First-principles data

At the rev-vdW-DF2 level, the splitting of cyclo[CH(SiCl)CHCHCHCH] into cyclo[CH(Si)CHCHCHCH] and atomic chlorine on silicon-terminated IrSi(011) (all species adsorbed, axes b < a < c) (remark: the saddle is mainly another motion than the bond's breaking) shows a Cl-Si bond length in the transition state (breaking bond) of 2.30 Å, an abs(ν_imag) at the TS, rigid slab of 30 cm^-1, a q_Bader(ads) at the TS of 0.12 e and a zero-point energy correction to the forward activation energy of -0.05 eV.
At the PBE0-D3(BJ)/SMD//B3LYP-D4 with 12 explicit outer waters level, the ionic dissociation of C6H9N3O2 in liquid H2O yielding C6H8N3O2⁻ + H⁺ (ligand, in any protonation state: L-histidinate) (remark: the method's mean absolute error on like measurements is 1.6 log units) shows an ionisation constant pKa at 25 °C of 8.8.
At the PBEsol level, P substituting for Cu at the coincidence interface of Al-terminated θ-CuAl2(001) with TiN(001) (one solute atom per 0.72 nm², with TiN strained 0.3% and 0.3% to fit a 1:4 surface-cell match at 0° rotation) (remark: not checked against measurements; an idealized interface, with no sites tried inside the TiN; the solute relaxes over 1 Å off that site) shows an impurity segregation energy at the most favourable site with respect to a substitutional lattice site in bulk CuAl2 (negative = exothermic) of 0.19 eV.
According to r2SCAN molecular dynamics, one impact of a neutral 5 eV Ar atom on (0001) surface of graphite (45° off-normal incidence, aimed along a line 1.26 Å from one top-layer C atom and 0.43 Å from another, substrate temperature 0 K, depths relative to the highest substrate atom, negative above it) (remark: one trajectory, not a mean) has a distance from the impinging particle to its closest neighbor after 98.8 fs of simulation time of 3.06 Å, a distance from the impinging particle to its closest neighbor after 117 fs of simulation time of 3.30 Å, a distance from the impinging particle to its closest neighbor after 135.2 fs of simulation time of 3.54 Å and a distance from the impinging particle to its closest neighbor after 153.3 fs of simulation time of 3.68 Å.